Calculated properties

Compound	Case	Theory	Energy relative to the unstrained cell [meV/atom]
GaSe	sheet, -1% biaxial strain in its plane	DFT (PBEsol)	2.212